When P42/nmc-phase Hf0.5Zr0.5O2 with 3.12% Sr cation substitution, charge-compensated by vacancies on 1.56% of O sites, plus uncompensated vacancies on another 1.56% of O sites (zero pressure, one Zr16Hf15SrO62 SQS) is calculated with GGA-PBEsol (remark: the same calculation in r2SCAN+rVV10 missed its lab check; the tetragonal cell is distorted, and is tetragonal only on average), the ΔE relative to the polar Pca2_1 phase is 19.0 meV per formula unit.
We ran r2SCAN+rVV10 on rescaled rev-vdW-DF2 geometries on Sc in place of one Mo atom 4.1 Å below the Si-terminated Mo3Si(110) surface (remark: the same calculation in rev-vdW-DF2 missed its lab check on pure metals) and found that its E_sub (Sc replacing Mo, solid Sc and Mo as references) is 0.01 eV.
We ran r²SCAN on an aluminum dopant on a gallium site neighboring an indium dopant on a gallium site (Al_{Ga}–In_{Ga}) in beta-gallium oxide (C2/m) (defect charge 0, Ga site with CN = 6, host d(Ga–O) = 1.94–2.07 Å) (remark: such values missed their lab check) and found that its initial-state chemical shift of the oxygen 1s binding energy for one atom 3.2 Å from the centre of the defect, referenced to the perfect lattice is -0.19 eV, its initial-state chemical shift of the oxygen 1s binding energy for one atom 3.3 Å from the centre of the defect, referenced to the perfect lattice is -0.09 eV, its initial-state O 1s core-level binding-energy shift relative to the perfect crystal, averaged over 2 atoms 3.5 Å from the defect center is -0.06 eV and its initial-state chemical shift of the oxygen 1s binding energy for one atom 3.7 Å from the centre of the defect, referenced to the perfect lattice is 0.14 eV.
We ran r2SCAN+rVV10 on one Ar atom in amorphous Hf2Si2O5N2 network (at one cell's bottleneck, in a ring of 4 Hf, 1 Si and 5 O atoms, centred 1.85 Å from the nearest atom of the undisturbed glass, closest contact Ar to Hf 2.42 Å, at the transition state) (remark: a learned potential made the glass; bonds of the glass change) and found that its highest harmonic vibrational wavenumber of the guest in the rigid glass is 350 cm⁻¹ and its 2nd highest harmonic eigenfrequency of the guest with the glass immobilised is 210 cm⁻¹.
We ran LDA on r2SCAN+rVV10 geometries on a shorted capacitor of wurtzite Al0.67Sc0.33N (0001) between Ti-ended TiN(111) electrodes (8 cation planes thick, ordered alloy with zigzag chains of the rarer cation, rock-salt TiN strained to fit the film, abrupt single-domain model, with Ru in place of the metal of the electrode's first plane at its top interface, polarized away from the top interface) (remark: the same calculation in HSE06 missed its lab check; the electrode is strained by up to 5.6%; an electrode reconstructed) and found that its conduction-band offset from the electrode Fermi level (P away from the interface) is 1.37 eV, its electron injection barrier at the electrode to which the polarization points is 1.30 eV, its depth of the valence-band maximum below the electrode Fermi level (P away from the interface) is 1.42 eV and its p-type Schottky barrier with polarisation pointing towards the interface is 1.48 eV.
We ran PBE0-D3(BJ)//ωB97X-D3(BJ) on the reactant adduct of the vapor-phase abstraction step Ta(CH3)3Cl2 + GeH3 → Ta(CH3)3Cl + GeH3Cl (2S+1 = 2) (remark: not checked against measurements; strong spin-orbit coupling is left out) and found that its H_rel (298 K, separated reactants as zero) is -14.0 kJ mol⁻¹.
When Si2H6 adsorbed on Si(111), with one Cl on each top Si atom (coverage 0.87 per nm², intact) is calculated with r2SCAN+rVV10 (remark: at best metastable, as a reacted form is lower in r2SCAN+rVV10), the minimum nonbonded Si(ads)···Cl(surf) distance is 3.69 Å, the maximum change in Si–Si bond length upon adsorption is 0.005 Å and the largest Δr(Si–H) upon adsorption is -0.001 Å.
We ran rev-vdW-DF2//r2SCAN+rVV10 on initially adsorbate-free CoSi2(111) with an outermost Si-Co-Si trilayer, bearing 12.8 adsorbed O atoms per nm² (simulation cell with a 1.10 nm² cross-section parallel to the surface) (remark: a rebuilt layer, which a real surface needn't reach) and found that its work function (WF) is 5.17 eV and its work function shift with respect to the unmodified surface is -0.13 eV.